Simulation summary

a single Sn adatom at a B step (with a triangular microfacet) of Hf(0001)
functional: transition-state theory on RPBE with PBEsol's prefactor
remark: the same calculation in r2SCAN+rVV10 missed its lab check on barriers; the program warned about an electronic state; the prefactor is assumed, and may be tenfold off
per-path rate constant for interlayer exchange down the step at 25 °C: 1.2e+09 s⁻¹
per-path rate constant for interlayer exchange down the step at 100 °C: 5.1e+09 s⁻¹
per-path rate constant for interlayer exchange down the step at 250 °C: 2.8e+10 s⁻¹
per-path rate constant for interlayer exchange down the step at 400 °C: 7.1e+10 s⁻¹

isolated Ru atom adsorbed at the B-type ledge of Au(111) (triangular microfacet geometry)
functional: transition-state theory on RPBE with r2SCAN+rVV10's prefactor
remark: the same calculation in r2SCAN+rVV10 missed its lab check on barriers; a lower site may have been missed; the adatom is metastable, as it's lower once it enters or rearranges the surface; the prefactor is assumed, and may be tenfold off; only a scale, as the barrier is under 3 kT
per-path rate constant for interlayer exchange down the step at 25 °C: 1.6e+12 s⁻¹
per-path rate constant for interlayer exchange down the step at 100 °C: 1.7e+12 s⁻¹
per-path rate constant for interlayer exchange down the step at 250 °C: 1.9e+12 s⁻¹
per-path rate constant for interlayer exchange down the step at 400 °C: 1.9e+12 s⁻¹

a single Zr adatom at an A step (with a square microfacet) of Ag(111)
functional: transition-state theory on RPBE with r2SCAN+rVV10's prefactor
remark: the same calculation in r2SCAN+rVV10 missed its lab check on barriers; the adatom is metastable, as it's lower once it enters or rearranges the surface; functionals disagree on its spin; the prefactor is assumed, and may be tenfold off; only a scale, as the barrier is under 3 kT
per-path rate constant for interlayer exchange down the step at 25 °C: 1.4e+12 s⁻¹
per-path rate constant for interlayer exchange down the step at 100 °C: 1.4e+12 s⁻¹
per-path rate constant for interlayer exchange down the step at 250 °C: 1.4e+12 s⁻¹
per-path rate constant for interlayer exchange down the step at 400 °C: 1.5e+12 s⁻¹